Zn7Hf6 (space group No. 166); r²SCAN; bulk modulus K: 118 GPa
Al2NiPt (space group No. 119); LDA; bulk modulus K: 205 GPa
Y5Ge2O12 (space group C2/m); MACE-MPA-0 (machine-learned potential); bulk modulus K: 148 GPa
Ga2MgSiN4 (space group No. 121); PBEsol; bulk modulus K: 187 GPa
RhV3Ti2 (space group No. 166), keeping the Hf2V3Rh lattice; PBEsol; bulk modulus K: 130 GPa
GaPt9Sc2 (space group No. 123); r²SCAN; bulk modulus K: 226 GPa
HfLi2K2Se4 (space group No. 12); r²SCAN; bulk modulus K: 34 GPa
ZrK2Cl4Br2 (space group No. 87); r²SCAN; bulk modulus K: 13 GPa